Simulation summary

NiGaO3 (P-1); r2SCAN+U; volume: 9.4 Å³/atom